According to r2SCAN+rVV10, bcc Mo (110) with a cubic Y2O3 (110) overlayer (remark: this method missed its lab check) has a film's through-thickness static dielectric constant κ of 12.5.
According to r2SCAN+rVV10 with HSE06 band edges, hexagonal WC (10-10) on top of cubic BeSe (110) (remark: this method failed a lab check: a barrier's change between two metals on one substrate) has an n-type Schottky barrier height of 1.03 eV and a p-type Schottky barrier height of 2.31 eV.
At the r2SCAN+rVV10 level, P63/mmc Pr(0001) on C2/m Zn2V2O7(021) shows a shortest nearest-neighbour distance across the interface of 2.30 Å and a dipole potential step across the interface of -2.27 eV.
According to r2SCAN with hybrid band edges, amorphous Sn0.8Dy0.2O1.9 on GaN (remark: a learned potential made the glass; this method failed a lab check: barrier for electrons; 4f levels left out) has a conduction band discontinuity (barrier for electrons) of -0.845 eV.
According to r²SCAN, Ir on GaN(0001) has a specific interface energy γi of 1.32 J/m^2.
According to r2SCAN+rVV10, B-terminated TiB2 (0001) with a Li (110) overlayer has a work of separation (WoS) of 4.48 J/m^2, an adhesion energy Wad (capped at twice the metal's surface energy) of 1.10 J/m^2, a contact angle θ of 0 ° and an interface spacing of 1.48 Å.
At the r²SCAN level, the Ti3Mo–ZrO2 interface (remark: a learned potential made the glass) shows an electrode work function (WF) after interface cleavage of 3.672 eV and a work of separation W_sep without relaxation of 4.285 J/m^2.
At the r²SCAN level, an Y2In/Si (100) Schottky junction shows a specific interface energy γi of -0.44 J/m^2.
According to r2SCAN with HSE06's opening, amorphous SiO2/largely crystalline HfO2 with a layer of La-Mo oxide containing 50% La and 50% Mo (remark: a learned potential made the glass) has a calculated slab bandgap of 3.537 eV.
According to r2SCAN+rVV10, bcc Ta (110) with a tetragonal CoPt (100) overlayer has a work of interfacial separation of 5.63 J/m^2, a shortest nearest-neighbour distance across the interface of 2.60 Å and a ΔΦ (CoPt relative to Ta) of -0.23 eV.
At the r2SCAN+rVV10 level, cubic BP (111)B with an orthorhombic BaCO3 (001) overlayer shows a work of interfacial separation of 0.74 J/m^2, a shortest nearest-neighbour distance across the interface of 1.45 Å and a dipole potential step across the interface of -3.64 eV.
At the r2SCAN+rVV10 level, hexagonal AlN (11-20) with a HfO2 (010) (Pbca) overlayer shows a work of interfacial separation of 4.76 J/m^2, a shortest nearest-neighbour distance across the interface of 1.77 Å and a dipole potential step across the interface of 0.73 eV.
According to r2SCAN+rVV10, orthorhombic Pb3O4 (100) with a cubic SiGe (110) overlayer has a work of interfacial separation of 2.25 J/m^2, a shortest nearest-neighbour distance across the interface of 1.61 Å and a dipole potential step across the interface of -0.05 eV.
According to r2SCAN+rVV10 with HSE06 band edges, Rh(111) on LaScO3(001) (orthorhombic perovskite structure) has an n-type Schottky barrier height of 2.73 eV.
At the r2SCAN+rVV10 level, Pt2Si (112) with an Au (001) overlayer shows a work of separation (WoS) of 2.56 J/m^2, an adhesion energy Wad (capped at twice the metal's surface energy) of 2.56 J/m^2, a contact angle θ of 33 ° and an interface spacing of 2.20 Å.
At the r2SCAN with HSE06 band edges level, a RhSn/3C-SiC (100) Schottky junction (remark: this method failed its lab check) shows an n-type Schottky barrier height of 0.74 eV and a p-type Schottky barrier height of 1.48 eV.
At the r2SCAN+rVV10 level, monoclinic As2Te3 (100) with a cubic LaB6 (111) overlayer shows a shortest nearest-neighbour distance across the interface of 3.01 Å and a dipole potential step across the interface of -0.31 eV.
At the r2SCAN with HSE06 band edges level, ErPt2 on diamond(110) (remark: this method failed its lab check; 4f levels left out) shows an n-type Schottky barrier height of 4.11 eV and a p-type Schottky barrier height of 1.19 eV.
According to r²SCAN, a NiAl/α-Ga2O3 (0001) Schottky junction has a specific interface energy γi of -1.04 J/m^2.
At the r²SCAN level, the crystalline W3Be–ZrO2 interface, with 2 interfacial O atoms per nm² (remark: a learned potential made the glass; this method failed its lab check) shows an EWF of 4.147 eV.
According to r2SCAN+rVV10, chalcopyrite CuAlTe2 (110) with an α-Ge3N4 (10-10) overlayer has a work of interfacial separation of 1.28 J/m^2, a shortest nearest-neighbour distance across the interface of 1.81 Å and a dipole potential step across the interface of -0.13 eV.
According to r²SCAN, Ge in place of Al or Ga at the interface of Al0.25Ga0.75N on GaN(0001) (2.85×10¹⁴ per cm²) has a segregation energy from bulk GaN of 0.04 eV, a segregation energy from bulk Al0.25Ga0.75N of -0.03 eV and an energy of partitioning from GaN into Al0.25Ga0.75N of 0.07 eV.
At the r2SCAN+rVV10 level, NiSi (210) with a CuAu (101) overlayer shows a work of separation (WoS) of 2.65 J/m^2, an adhesion energy Wad (capped at twice the metal's surface energy) of 2.65 J/m^2, a contact angle θ of 28 ° and an interface spacing of 1.59 Å.
According to r²SCAN, ErAu on β-Ga2O3(100) has a specific interface energy γi of -3.49 J/m^2.
At the r2SCAN+rVV10 level, orthorhombic Sb2S3 (100) with a β′-NbRu (101) overlayer shows a shortest nearest-neighbour distance across the interface of 2.35 Å and a dipole potential step across the interface of -0.19 eV.
At the r2SCAN+rVV10 level, tetragonal TaP (101) with a delafossite PtCoO2 (11-20) overlayer shows a work of interfacial separation of 2.76 J/m^2, a shortest nearest-neighbour distance across the interface of 2.01 Å and a ΔΦ (PtCoO2 relative to TaP) of 0.20 eV.
At the r2SCAN+rVV10 level, sulvanite-type Cu3TaTe4 (110) with a cubic GaSb (110) overlayer shows a work of interfacial separation of 0.64 J/m^2, a shortest nearest-neighbour distance across the interface of 2.48 Å and a dipole potential step across the interface of 0.10 eV.
According to r2SCAN+rVV10, ML MoSe2 supported on V (100) (remark: the sheet didn't stay whole) has an ideal work of separation (unrelaxed) of 2.873 J/m^2, an interface distance d of 2.071 Å, a work function Φ of the contact of 3.875 eV and a vacuum-level shift ΔE_vac upon sheet adsorption of 0.750 eV.
At the r2SCAN+rVV10 level, P4/mbm Hf3Si2(100) on Fd-3m La2Zr2O7(110) shows a shortest nearest-neighbour distance across the interface of 1.95 Å and a dipole potential step across the interface of 0.74 eV.
According to r²SCAN, a V3Pd/AlSb (001) Schottky junction has a specific interface energy γi of 0.83 J/m^2.
According to r2SCAN with HSE06 band edges, an YB12/InAlAs2 (110) Schottky junction (remark: this method failed its lab check) has an n-type Schottky barrier height of 0.64 eV and a p-type Schottky barrier height of 0.72 eV.
According to r2SCAN+rVV10, cubic Li2Se (110) with a rhombohedral LaAlO3 (11-20) overlayer has a work of interfacial separation of 1.17 J/m^2, a shortest nearest-neighbour distance across the interface of 1.82 Å and a dipole potential step across the interface of -0.14 eV.